[PBE] Zn2HfSnO6 in R3, No. 146, shear strain of +1.5% between the [0001] and [11-20] directions: orientationally averaged effective hole mass (harmonic average) = 2.511 m_0, energy relative to the unstrained structure = 0.594 meV per atom, shear stress component = 1.070 GPa
[PBEsol] YSc2In2N5 in Cm, No. 8: orientationally averaged effective hole mass (harmonic average) = 0.520 m_0
[r2SCAN+rVV10] LaBaPI2 in P-6m2, No. 187, pressurized to 6 GPa (remark: doubtful: the gap is so narrow that the bands may be inverted): orientationally averaged effective hole mass (harmonic average) = 0.227 m_0
[LAK] Mg3CdZn2O6 in Cm, No. 8, biaxially strained by -2% in the (001) plane (remark: doubtful): orientationally averaged effective hole mass (harmonic average) = 1.167 m_0
[PBE+U] KLaTi2O6 in Amm2, No. 38, shear strain of +3.6% between the [001] and [100] directions: orientationally averaged effective hole mass (harmonic average) = 1.287 m_0
[optB88-vdW] YScInN3 in Imm2, No. 44 (remark: doubtful): orientationally averaged effective hole mass (harmonic average) = 0.632 m_0
[PBE] CsRbH2 in R-3m (remark: doubtful): orientationally averaged effective hole mass (harmonic average) = 0.813 m_0
[PBE+D3(BJ)] ordered In0.625Ga0.375Se0.75S0.25 in P3m1, No. 156, uniaxial [0001] strain of +1.6%: orientationally averaged effective hole mass (harmonic average) = 0.255 m_0, energy relative to the unstrained structure = 0.602 meV per atom, uniaxial stress σ (positive in tension) = 0.498 GPa
[PBEsol] Ca3In2P4 in Pnnm, No. 58: orientationally averaged effective hole mass (harmonic average) = 0.203 m_0
[PBEsol] cotunnite-type strontium hydride in Pnma, No. 62: orientationally averaged effective hole mass (harmonic average) = 2.425 m_0
[PBE+D3] α-sodium aluminate in R-3m, No. 166, biaxially strained by -2.4% in the (0001) plane (remark: doubtful): orientationally averaged effective hole mass (harmonic average) = 1.017 m_0
[PBE] SnSO5 in Pnma, on the lattice of TiSO5 (remark: doubtful): orientationally averaged effective hole mass (harmonic average) = 1.522 m_0
[LDA] ordered Hg0.5Zn0.5S in Cm, No. 8, uniaxial [010] strain of +1.5%: orientationally averaged effective hole mass (harmonic average) = 0.254 m_0, energy relative to the unstrained structure = 0.826 meV per atom, uniaxial stress σ (positive in tension) = 0.831 GPa
[PBEsol] ordered PbHf0.5Zr0.5O3 in P4/mmm, No. 123, with the lattice vectors of Pb2HfTiO6: orientationally averaged effective hole mass (harmonic average) = 0.405 m_0
[WC] germanium selenide (GeSe), freestanding sheet, +3% equibiaxial in-plane strain: orientationally averaged effective hole mass (harmonic average) = 0.390 m_0
[PBE] ScGe2SbTe5 in P3m1, No. 156, biaxially strained by +0.75% in the (0001) plane: orientationally averaged effective hole mass (harmonic average) = 0.132 m_0
[RPBE] cubic ScPb2TaO6 in Fm-3m (remark: doubtful): orientationally averaged effective hole mass (harmonic average) = 0.797 m_0
[TPSS] B3Al2Sb5 in C2, No. 5: orientationally averaged effective hole mass (harmonic average) = 0.182 m_0
[r2SCAN] ZrTi5N4O6 in Cm: orientationally averaged effective hole mass (harmonic average) = 0.904 m_0
[PBEsol] elpasolite-type Cs2AgInF6 (remark: doubtful): orientationally averaged effective hole mass (harmonic average) = 1.886 m_0
[PBEsol] ordered Hf0.25Zr0.75O2 in Pmm2, No. 25, shear strain of +6.75% between the [100] and [010] directions (remark: doubtful): orientationally averaged effective hole mass (harmonic average) = 1.193 m_0
[rSCAN] ordered Si0.5Ge0.5 in P3m1, No. 156, shear strain of +2.25% between the [1-100] and [0001] directions: orientationally averaged effective hole mass (harmonic average) = 0.160 m_0
[PBEsol] CsCu2Br3 in Cmcm, No. 63, +1% [010] uniaxial strain, lateral dimensions fixed: orientationally averaged effective hole mass (harmonic average) = 1.644 m_0, energy relative to the unstrained structure = 0.079 meV per atom, uniaxial stress σ (positive in tension) = 0.139 GPa
[r2SCAN+SOC] LiBiTi2O6 in R3, No. 146, biaxially strained by -2% in the (0001) plane (remark: doubtful): orientationally averaged effective hole mass (harmonic average) = 2.048 m_0